First-principles data

r2SCAN+rVV10 predicts that monoclinic C7H4CdN4O3 [P2_1/c, #14] has a bulk modulus B of 23.4 GPa.

DFT-r2SCAN gives orthorhombic Ir5Cr3 [Amm2, #38] (remark: metallic, and in good metals electrons carry most of the heat) a bulk/shear modulus ratio of 1.62, a longitudinal sound velocity of 5.30 km/s, a transverse elastic wave velocity v_t of 3.09 km/s, an average elastic wave velocity v_m of 3.42 km/s, a θ_D of 426 K and a lower limit of lattice thermal conductivity of 1.1 W/m·K.